First-principles data

formula	system	method	remark	result
isolated slab with 8 metal-atom layers built from bulk ferroelectric Pca21 HfO2 in the (011) orientation	polar axis c, with 1 × (3 O replaced by 2 N) on each face per 37 Å² cell	HSE06 on r2SCAN+rVV10 geometries	not checked against measurements; includes the effect of the field from its faces' net charge; rough, as the bare film leaves this phase	energy to replace 3 O of the bare film with 2 N, using NH3 and producing H2O (negative if favored) 4.810 eV
isolated slab with 6 metal-atom layers built from bulk ferroelectric Pca21 ZrO2 in the (001) orientation	polar axis c, with 1 × (O replaced by 2 F) on each face per 27 Å² cell, faces named by its polarization as cut	LDA on r2SCAN+rVV10 geometries	not checked against measurements; the film left that phase as it relaxed, and what it became depends on the search; rough, as the bare film leaves this phase	reaction energy relative to the bare film per O replaced by 2 F, consuming HF and releasing H2O (negative if favorable) -3.380 eV